Pd3Ni4Ge4Si (space group Fmm2), cobalt substituting for palladium (CoPd) (site 1 of 2), 1-in-6 replacement by PBEsol (remark: doubtful: the average over energy may be far from the value at the Fermi level itself, and can even change the other way) -> density of states within about 0.4 eV of the Fermi level 0.502 states/eV per atom
PtNi3Si4 (space group Pmc21) by PBE -> density of states within about 0.4 eV of the Fermi level 0.289 states/eV per atom